First-principles data

## otherwise H-terminated Si(001)-(2×1), reaction CH3* + H* → CH4(g) (recombinative desorption) at facing atoms of two dimer rows (Si-CH3 and Ge-H), in-plane supercell area of 2.36 nm²
HSE06-D3(BJ)//r2SCAN+rVV10 results
remark: its k-points omit Γ, so the gap may be too wide
theoretical thin-slab band gap including surface states before the reaction: 2.41 eV
vacuum-referenced highest occupied level of the unreacted slab: -5.54 eV
slab LUMO energy relative to vacuum before the reaction step: -3.13 eV
theoretical gap between the highest occupied and lowest unoccupied levels of the thin slab at the transition state (surface states included): 1.46 eV
theoretical thin-slab band gap including surface states after the reaction and removal of any gaseous product: 1.39 eV
energy of the slab's highest occupied state with respect to vacuum after reaction and desorption of any gaseous byproduct: -5.30 eV

## amorphous SiO2 with 1.4 free OH per nm², etch step (*O)2SiF2 + HF(g) → (*O)SiF3 + *OH (HF breaking the Si-O back bond; once the site has reacted with 1 HF), at the Si that starts bonded to F at 1.58, F at 1.58, O at 1.59 and O at 1.61 Å, whose 1.59 Å bond breaks, 1.45 nm² cell
r2SCAN+rVV10 results
remark: one patch of a glass that a learned potential made; one site of one small amorphous model; the surface is metastable, as it has a lower form
theoretical band gap of the thin slab before the reaction step, including surface states: 6.00 eV

## bare β-Si3N4(10-10), etch step F2(g) → 2 F (each on 1 Si), with the surface's N-Si and N-Si and N-Si parted (F2 breaking its F-F bond), 1.32 nm² cell
HSE06-D3(BJ)//r2SCAN+rVV10 results
theoretical band gap of the thin slab before the reaction step, including surface states: 2.73 eV
vacuum-aligned HOMO level of the starting slab: -5.69 eV
lowest unoccupied level of the slab relative to the vacuum level before reaction: -2.96 eV
theoretical bandgap of the thin slab with surface states in the adsorbed-product configuration: 1.79 eV

## bare rutile GeO2(110), etch step *OH + *OH → *O + H2O(g) (H2O forming from OH and a neighbouring OH; once the site has reacted with 2 HCl), 1.07 nm² cell
HSE06-D3(BJ)//r2SCAN+rVV10 results
remark: sensitive to the slab's thickness
theoretical gap between the highest occupied and lowest unoccupied levels of the thin slab at the TS, including surface states: 3.22 eV
theoretical thin-slab band gap including surface states after the reaction step and removal of any gaseous product: 3.22 eV
E_HOMO − E_vac of the slab (after the step, any gaseous product desorbed): -9.13 eV
vacuum-referenced energy of the slab's lowest unoccupied state after reaction and desorption of any volatile product: -5.91 eV